Ti2Au2AlGa3 (Fmmm); RPA@r2SCAN; energy of mixing ΔE_mix (reference states: TiAuAl2 and TiAuGa2, both in space group P4/mmm) 12.24 meV/atom